With PBE, we obtain for YZnF5 (space group I-4m2) a density ρ of 3.21 g/cm^3, an energy relative to competing phases of 41 meV/atom and a cohesion energy of 4.88 eV per atom. Calculations on Bi(BF4)F2 (space group P-42m) with r2SCAN yield a density ρ of 4.34 g/cm^3 and a cohesion energy of 4.50 eV per atom. With r2SCAN, we obtain for W2Be2C3 (space group P-6m2) a density ρ of 11.46 g/cm^3, an energy relative to competing phases of 16 meV/atom, a cohesion energy of 6.83 eV per atom and an electronic DOS g(E_F) of 0.06 per eV per atom. Calculations on Ti4Re3Cu (space group P4/mmm) with r2SCAN yield a density ρ of 11.35 g/cm^3, a cohesion energy of 6.03 eV per atom and an electronic DOS g(E_F) of 0.766 per eV per atom. With r2SCAN, we obtain for Li2Pt2Al3Sn (space group R3m) a density ρ of 8.41 g/cm^3, an energy relative to competing phases of 101 meV/atom, a cohesion energy of 4.30 eV per atom and an electronic DOS g(E_F) of 0.14 per eV per atom. Calculations on KAgV2O6 (space group C2/c) with r2SCAN yield a density ρ of 3.81 g/cm^3, an energy relative to competing phases of -9 meV/atom and a cohesion energy of 5.22 eV per atom. Calculations on ordered W1.5Mo1.5C2 (space group P-6m2) with r2SCAN yield a density ρ of 12.64 g/cm^3, a cohesion energy of 7.11 eV per atom and an electronic DOS g(E_F) of 0.379 per eV per atom. With r2SCAN, we obtain for Cu2SeO4 (space group I-42d) (without spin polarization) a density ρ of 3.17 g/cm^3 and a cohesion energy of 3.53 eV per atom. Calculations on KNpO2(PO4) (space group P4/nmm) with PBE yield a density ρ of 3.92 g/cm^3, an energy relative to competing phases of -89 meV/atom and a cohesion energy of 5.69 eV per atom. Calculations on Ba2MnNbO6 (space group I4/mmm) with PBE yield a density ρ of 6.26 g/cm^3 and a cohesion energy of 5.96 eV per atom. With r2SCAN+rVV10, we obtain for Tl2HgO2 (space group C2/m) a density ρ of 10.16 g/cm^3 and a cohesion energy of 2.83 eV per atom. Calculations on FeNbMo2Se8 (space group Pmm2) with r2SCAN+rVV10 yield a density ρ of 6.49 g/cm^3, an energy relative to competing phases of 46 meV/atom, a cohesion energy of 4.44 eV per atom and an electronic DOS g(E_F) of 0.14 per eV per atom.